DFT results

[r²SCAN+rVV10] C₁₂H₁₂Ag₂N₈Zn (P4̄2₁c, tetragonal): one-dimensional r.m.s. amplitude of vibration of silver atoms at 0 K = 0.048 Å, one-dimensional r.m.s. amplitude of vibration of zinc atoms at 0 K = 0.046 Å, one-dimensional r.m.s. amplitude of vibration of carbon atoms at 0 K = 0.068 Å, one-dimensional r.m.s. amplitude of vibration of nitrogen atoms at 0 K = 0.065 Å, one-dimensional r.m.s. amplitude of vibration of hydrogen atoms at 0 K = 0.142 Å
[r²SCAN] SrMg₂Ti₂O₇ (Imm2, orthorhombic) (remark: has imaginary modes; without LO-TO splitting): maximum zone-center phonon frequency (no LO-TO splitting) = 781 1/cm
[HSE06 + SOC] AlNbO₄ (C2/m, monoclinic), electrons in the conduction band: thermoelectric power (TEP) at 900 K with doping of 1e+18 per cubic centimetre = -749 uV/K, thermoelectric power (TEP) at 900 K with doping of 1e+19 per cubic centimetre = -551 uV/K, thermoelectric power (TEP) at 900 K with doping of 1e+20 per cubic centimetre = -354 uV/K, thermoelectric power (TEP) at 900 K with doping of 1e+21 per cubic centimetre = -165 uV/K
[r²SCAN] SrSO₃ (P2₁/m, monoclinic), 300 K: 50% quantile of the κL-weighted phonon frequency distribution for a 100 nm grain size = 82 1/cm, 90% quantile of the κL-weighted phonon frequency distribution for a 100 nm grain size = 194 1/cm
[HSE06 + SOC] PdBr₂ (C2/c, monoclinic): intrinsic Seebeck coefficient at 900 K = -590 uV/K
[r²SCAN] NaCa₂IO₆ (P2₁/c, monoclinic): wavenumber of the most intense infrared band = 443 1/cm, intensity of the strongest IR band = 715 km/mol, sum of infrared (IR) band intensities = 5305 km/mol, maximum polar-mode LO frequency ωLO = 756 1/cm
[r²SCAN] SrRu₂O₆ (P3̄1m, trigonal), 300 K: phonon thermal conductivity (κph) = 7.1 W/(m·K), lattice thermal conductivity without isotope scattering = 7.2 W/(m·K), lattice contribution to the thermal conductivity with 100 nm grains = 5.3 W/(m·K), lattice component of thermal diffusivity = 3.1 mm²/s, ρc_v = 2.30 MJ/(m³ K), Cv-weighted anharmonic phonon linewidth as % of frequency = 1.3
[r²SCAN] Co3Ga2Ge (Cmmm): vibrational free energy F_vib at T = 50 K = 33 meV/atom, vibrational free energy F_vib at T = 100 K = 31 meV/atom, vibrational free energy F_vib at T = 200 K = 15 meV/atom, vibrational free energy F_vib at T = 298 K = -12 meV/atom, vibrational free energy F_vib at T = 600 K = -136 meV/atom, vibrational free energy F_vib at T = 1000 K = -361 meV/atom